DFT results

formula  symmetry  case  functional  remark  result  expt.
monoclinic MgZnO2  Cm, monoclinic  +3% biaxial strain in the (001) plane  DFT-PBEsol  -  longest center-to-vertex distance in the O coordination polyhedron 2.012 Å; strain perpendicular to the (001) plane -3.386 %  -
tetragonal Sr2MnFeO6  P4/mmm, tetragonal  -0.75% biaxial strain in the (001) plane  DFT-PBEsol  -  cell length a 3.765 Å; lattice constant c 7.638 Å; ρ 5.860 g/cc; mean NN distance 2.043 Å; min. O–1NN distance 1.882 Å; longest center-to-vertex distance in the O coordination polyhedron 1.913 Å  -
β-NiAl  -  +2% uniaxial strain along [111]  DFT-PBEsol  -  theoretical Eg 0.0 eV  unstrained NiAl (CsCl structure, Pm-3m): band gap 0 eV (metallic, no gap)
15R-SiC  R3m  +1% uniaxial strain along [0001], other dimensions held  WC  -  conduction-band effective mass 0.35 m0  unstrained SiC (15R, R3m): electron mass 1 m_e
trigonal Li2FeP2S6  P312, trigonal  +1% biaxial strain in the (0001) plane  DFT-PBEsol  -  net magnetic moment μ 0.4 μB per atom  -
monoclinic BaSrTi2O6  Pm, monoclinic  -  DFT-PBEsol  -  mean atomic volume 12 Å^3/atom  -
orthorhombic W3Mo2Si10  Fmmm, orthorhombic  -  DFT-PBEsol  -  cell length a 4.525 Å; cell parameter along the b axis 7.820 Å; lattice constant c 22.62 Å; ρ 8.497 g/cc; mean NN distance 2.590 Å; min. Mo–1NN distance 2.596 Å  -
tetragonal Ba3TaTi2O9  P4/mmm, tetragonal  -3% uniaxial strain along [110]  DFT-PBE  -  cell length a 4.021 Å; lattice constant c 12.41 Å; ρ 6.895 g/cc; mean NN distance 2.161 Å; min. Ti–1NN distance 1.983 Å; longest center-to-vertex distance in the Ti coordination polyhedron 2.211 Å  -
rhombohedral MgCd2Zn2Te5  R3m, rhombohedral  -  DFT-PBE  -  conduction-band effective mass 0.08 m0  -
tetragonal Hf2SnSiO8  I-4m2, tetragonal  +2.4% uniaxial strain along [110], other dimensions held  DFT-PBE  -  hole conductivity effective mass (directional harmonic mean) 3.867 m0; uniaxial stress (+ tensile, − compressive) 5.566 GPa  -
tetragonal KHg4As3  P4/mmm, tetragonal  -  DFT-PBE  doubtful  cell length a 5.263 Å; lattice constant c 7.812 Å  -
hexagonal Zr6BSnSi  P-6, hexagonal  -  DFT-PBEsol  -  mean atomic volume 19 Å^3/atom  -
orthorhombic ZrTi3N4  Cmmm, orthorhombic  -  DFT-PBEsol  -  mean density of states in a window of roughly ±0.2 eV centred on EF 0.420 states/eV per atom  -
monoclinic Ag2Cu3AuSn2  Pm, monoclinic  +1% biaxial strain in the (001) plane  CHGNet 0.3.0 (machine-learned potential)  doubtful: it relaxed to a cell whose proportions differ from the given one's by over 8%  mean atomic volume 17 Å^3/atom  -
orthorhombic CsTiOSe  Pmm2, orthorhombic  on the lattice of RbTiOSe  PW91+U  -  net magnetic moment μ 0.2 μB per atom  -
GeO  -  ultrathin sheet  DFT (LDA)  -  IP 5.7 eV  -